First-principles data

Task: estimate the PBEsol ΔSCF on r2SCAN geometries result for an O atom (bonded to 1 Si at 1.64 Å and 2 W at 2.18 Å; 1.7 Å into the amorphous SiO2 from the electrode's outer plane) in a stack of W(110)/a-SiO2/W(110) stack with 1.8 extra O atoms per nm² (remark: atoms' shifts narrowly missed their lab check; one small model of the interface; the stack has a lower, rebuilt form; the oxide's binding energies are probably too high).
Answer: O 1s binding energy relative to the Fermi level, calibrated to one measured line 531.38 eV

Task: estimate the r2SCAN+rVV10 result for the reaction Si-O + NH3 → Si-NH2 + H-O of one molecule with one Si-O bond in organosilicate glass (SiCOH) with one methyl group to each Si (modelled as Si22C22O33H66) (at one 1.63 Å bond picked as typical, with the attacked Si bonded to 3 O and 1 C, and the leaving O to 2 Si at an angle of 148° to the bond, at the transition state) (remark: the glass is a bond-switching model).
Answer: imaginary-mode wavenumber with the rest of the host held rigid 163 1/cm, separation between the Si under attack and the departing O 2.39 angstrom, internuclear distance r between the attacked silicon and the nitrogen of the attacking molecule 1.87 angstrom, distance of the transferred hydrogen atom from the molecule's nitrogen atom 1.07 angstrom and interatomic distance between the departing O and the migrating H 1.60 angstrom

Q: What does DFT-r2SCAN give for an O atom (bonded to 1 In and 2 Zn at 1.87 to 2.03 Å) in In-Zn-O in the amorphous phase (In:Zn at. ratio 1:3) (quenched structure 3, no defects) (remark: such values missed their lab check; a learned potential made the glass)?
A: The C_Q (e²qQ/h) of ¹⁷O is 3.57 MHz and the electric-field-gradient (EFG) asymmetry η is 0.72.

Task: estimate the DFT-r2SCAN result for Si3N4 (P63/m) (β-Si3N4 structure, uniaxial compression along [0001], all other stress components relaxed) (remark: on a k-mesh that may miss the band edges).
Answer: calculated Eg under 10% compression 3.84 eV